First-principles data

Within PET-OMat-S (machine-learned potential), SnPbTe2 [#166] is found to have a V/N of 34.2 Å3/atom.
SnSSe [P2/m] was studied in r²SCAN+D3(BJ), where its lattice parameter along the a axis equals 6.118 Å, its b equals 3.744 Å and its c-axis lattice parameter equals 6.471 Å.
the Al2GaAs3(010) surface [#44] (d_slab = 18.1 Å) was studied in HSE06@PBE, where its ionization potential (IP) equals 5.55 eV.
ordered Pt2Ge0.5Si0.5 [#12] was studied in LDA, where its N(E) within ~0.2 eV of EF equals 0.250 states/eV per atom.
Within PBE+D3(BJ), SnMnH3 [#63] is found to have a lattice parameter along the a axis of 2.975 Å, a b of 13.82 Å, a c-axis lattice parameter of 4.374 Å, a volumetric mass density of 6.523 g cm⁻³, an average distance from each atom to its closest neighbor of 1.749 Å and a mean interlayer distance of 6.911 Å.
Within PBE, the (0001) surface of beta-Si3N4 [P63/m] (5.9 Å film) is found to have an ionization potential (IP) of 6.15 eV.
Within PW91, the (001) surface of MnWO4 [P2/c] (10.0 Å film) (remark: doubtful: it includes the strain energy of another functional's geometry) is found to have a surface formation energy of 0.85 J m⁻².
the bcc Hg(001) surface (d_slab = 5.7 Å) was studied in PBE, where its average distance from each atom to its closest neighbor equals 3.508 Å, its slab thickness between the outermost nuclei equals 4.429 Å and its shortest nearest-neighbor distance equals 3.508 Å.
The (0001) surface of W3Re [R-3m] (5.4 Å film) was studied in EAM (force field), where its surface formation energy equals 3.05 J m⁻².
ordered CdSe0.25S0.75 [#215] was studied in HSE06@PBE, where its theoretical Eg equals 1.85 eV.
Within PBE, neutral Te_Ni (site 1 of 2) in Ni2CoTeO6 [#146] (supercell size: 40 atoms) is found to have a mean outward relaxation of the nearest neighbours around the defect of 0.072 Å and a maximum atomic displacement in the host lattice of 0.258 Å.
ordered In0.5Al0.5As0.5Sb0.25P0.25 [#6] was studied in r²SCAN+D3(BJ), where its conduction-band effective mass equals 0.08 m_e.
Within vdW-DF, neutral Nb_Ta in NbTa2HfC4 [#12] (relative to the pure elements, supercell of 32 atoms) (remark: doubtful: it includes the strain energy of another functional's geometry) is found to have an E_f of 0.17 eV.
Within Stillinger-Weber (force field), ordered Cd0.5Hg0.5S [#115] is found to have a V/N of 25.0 Å3/atom.
In2GaAs2Sb [P3m1] was studied in PBEsol, where its lattice parameter along the a axis equals 4.304 Å, its c-axis lattice parameter equals 10.60 Å, its volumetric mass density equals 5.575 g cm⁻³, its average distance from each atom to its closest neighbor equals 2.585 Å and its shortest nearest-neighbor distance equals 2.469 Å.
Within LDA, In3AlO6 [Cm] (remark: doubtful: it includes the strain energy of another functional's geometry) is found to have a formation energy from the elements of -2.07 eV atom⁻¹.
the ordered Ga0.25Al0.75Sb(11-20) surface [#160] (d_slab = 8.8 Å) was studied in LDA, where its ionization potential (IP) equals 4.85 eV.
Within MEAM (force field), the Mg2Li(10-10) surface [#155] (d_slab = 9.5 Å) is found to have a surface formation energy of 0.67 J m⁻².
the Cu2Ni(110) surface [#225] (d_slab = 7.5 Å) was studied in LDA, where its workfunction equals 5.17 eV.
Within optB88-vdW, the ordered In0.8Ga0.2P(100) surface [#44] (d_slab = 8.2 Å) is found to have an ionization potential (IP) of 5.26 eV.
Within r2SCAN, the (010) surface of orthorhombic Ag2SO4 [Fddd] (8.5 Å film) is found to have a theoretical minimum vertical band gap of 1.892 eV.
K4Na2Al2As3P [Cm] was studied in PBE, where its conduction-band effective mass equals 0.16 m_e.
Within PBE+D3(BJ), a freestanding sheet of InPN2 [#156] (number of layers: 2) (remark: doubtful) is found to have a cleaving energy of 0.38 J m⁻².
Within r2SCAN, the (11-20) surface of HgGeSb2 [R3m] (6.7 Å film) is found to have a N(E) within ~0.2 eV of EF of 0.389 states/eV per atom.